{"formula": "GaIn2P3", "sg": "Imm2, #44", "case": "(010) slab, d_slab = 12.1 Å", "xc": "WC", "remark": "doubtful: it includes the strain energy of another functional's geometry", "surface energy [J/m²]": 0.76}
{"formula": "β-FeB", "case": "(001) slab, d_slab = 7.9 Å", "xc": "SevenNet-l3i5 (machine-learned potential)", "surface energy [J/m²]": 2.59}
{"formula": "beta-Ge3N4", "case": "(0001) slab, d_slab = 6.2 Å", "xc": "WC", "remark": "doubtful: it includes the strain energy of another functional's geometry", "surface energy [J/m²]": 1.96}
{"formula": "B2 MnV", "case": "(110) slab, d_slab = 8.0 Å", "xc": "LDA", "remark": "doubtful", "surface energy [J/m²]": 3.57}
{"formula": "Au2In3Sn", "sg": "R-3m", "case": "(10-11) surface, 8.0 Å film", "xc": "SevenNet-l3i5 (machine-learned potential)", "surface energy [J/m²]": 0.39}
{"formula": "Pb2Sn4Se3Te3", "sg": "P2/m", "case": "(110) surface, 7.6 Å film", "xc": "PBEsol", "surface energy [J/m²]": 0.38}
{"formula": "ordered Mg0.5Zn0.5O", "sg": "R-3m, #166", "case": "(11-20) slab, d_slab = 9.1 Å", "xc": "PBE", "surface energy [J/m²]": 1.67}
{"formula": "PbGeCSi", "sg": "P3m1, #156", "case": "(11-20) slab, d_slab = 5.7 Å", "xc": "PET-OMat-S (machine-learned potential)", "surface energy [J/m²]": 0.76}